formula	symmetry	case	method	E(ε) − E(0) [meV per atom]	mean biaxial stress (tension positive) [GPa]
AgZnAsO4	I-4	+0.75% biaxial strain in the (001) plane	r2SCAN	0.279	0.413